Simulation summary

We ran r²SCAN on Nb incorporated on the Hf sublattice (site 1 of 2) in InHf<sub>2</sub>Te<sub>4</sub> (space group P2/m) (substituted fraction x = 1/8) and found that its substitution energy is 1.40 eV.